DFT results

* ordered Hg0.2Zn0.8S (I-4m2): SCAN+rVV10 ΔH_f -0.8 eV per atom
* ordered Cs0.25K0.25Li0.5Cl (Cmmm): DFT-HSE06 ΔH_f -1.7 eV per atom
* strontium silver gallium germanide SrAg2GaGe (Imm2): optB88-vdW (remark: doubtful: it includes the strain energy of another functional's geometry) ΔH_f -0.3 eV per atom
* ordered PbS0.25Se0.5Te0.25 (R3m): SevenNet-l3i5 (machine-learned potential) ΔH_f -0.5 eV per atom
* Cd3In2GaSb3S3 (Cm): DFT-HSE06 (remark: doubtful: it includes the strain energy of another functional's geometry) ΔH_f -0.5 eV per atom
* V3Mo intermetallic (P4/mmm): SevenNet-l3i5 (machine-learned potential) ΔH_f -0.1 eV per atom
* NaZnSO4F (C2/c): optB88-vdW (remark: doubtful: it includes the strain energy of another functional's geometry) ΔH_f -2.0 eV per atom
* Sc4BSe3 (Cmmm): DFT-HSE06 ΔH_f -1.5 eV per atom
* AgAuC2N2S2 (Pmn21): DFT-PBEsol ΔH_f 0.4 eV per atom
* ZrAl2Mn3 intermetallic (P4/mmm): PET-OMat-S (machine-learned potential) (remark: doubtful: it relaxed to a cell whose proportions differ from the given one's by over 8%) ΔH_f -0.2 eV per atom
* tungsten phosphide WP4 (C2/c): optB88-vdW ΔH_f -0.2 eV per atom
* WIr2Ni intermetallic (P4/mmm): PET-OMat-S (machine-learned potential) ΔH_f -0.1 eV per atom
* Al5Si (Cmmm): WC (remark: doubtful: it includes the strain energy of another functional's geometry) ΔH_f 0.1 eV per atom
* HfNb3C4 (Pm-3m): DFT-PBEsol ΔH_f -0.7 eV per atom
* ordered GeS0.25Se0.25Te0.5 (Pm): DFT-r2SCAN (remark: doubtful: it includes the strain energy of another functional's geometry) ΔH_f -0.1 eV per atom
* Hf4N (Cmmm): RPA@r2SCAN ΔH_f -0.7 eV per atom
* Ag2In (C2/c): DFT-r2SCAN ΔH_f 0.0 eV per atom
* HfPtPd2 intermetallic (I4/mmm): MACE-MPA-0 (machine-learned potential) ΔH_f -0.9 eV per atom
* Hf4ZnInN2 (P-6m2): DFT-HSE06 ΔH_f -1.0 eV per atom
* magnesium calcium oxide MgCa3O4 (P-43m): DFT-PBEsol ΔH_f -2.7 eV per atom
* inverse Heusler Mn2RuSn: DFT (LDA) (remark: doubtful) ΔH_f 0.1 eV per atom
* Ba2HfS4 (I4/mmm): DFT-PBEsol ΔH_f -2.0 eV per atom
* yttrium osmium germanide YOsGe3 (I4mm): vdW-DF3-opt1 ΔH_f -0.4 eV per atom
* vanadium niobium nitride V3NbN4 (I4/mmm): DFT-HSE06 ΔH_f -1.0 eV per atom
* ordered Ba0.5Sr0.5Zn2 (Imm2): DFT-r2SCAN ΔH_f -0.2 eV per atom
* YRuGa5 intermetallic (P4/mmm): DFT (LDA) ΔH_f -0.5 eV per atom
* Ba2MgAu intermetallic (Amm2): r2SCAN+SOC ΔH_f -0.4 eV per atom
* calcium zirconium vanadium oxide CaZrV2O8 (I-4m2): r2SCAN+D3(BJ) ΔH_f -3.1 eV per atom
* silver gold aluminum oxide AgAuAl2O4 (P-6m2): PBEsol+D3(BJ) (remark: doubtful: it includes the strain energy of another functional's geometry) ΔH_f -2.0 eV per atom
* Ta2MoRh (P4/mmm): PET-OMat-S (machine-learned potential) ΔH_f -0.3 eV per atom
* potassium hexafluoroantimonate (R-3): MS-B86bl ΔH_f -2.4 eV per atom
* In2Al2As3N (Amm2): mBEEF (remark: doubtful: it includes the strain energy of another functional's geometry) ΔH_f -0.4 eV per atom